GaAlBP3 (Imm2)
functional: HSE06
computed smallest direct gap: 1.643 eV